DFT results

According to r2SCAN+rVV10, a substrate-free ZrO$_{2}$ film 6 cation layers thick, cut parallel to the (110) plane of the tetragonal P42/nmc crystal (indexed in a 3.6 × 3.6 × 5.2 Å basis, double-sided NH$_{3}$ adsorption, 1 per side per 26 Å² cell) (remark: not checked against measurements; it may have no barrier to the lower form; only metastable) has a tensile surface stress along the 5.08 Å in-plane lattice vector (compression negative) of -0.94 N/m, a surface stress σ$_{s}$ perpendicular to the 5.08 Å cell vector (negative if compressive) of 0.67 N/m and a shear surface stress along the 5.08 Å cell edge (absolute value) of 0.37 N/m.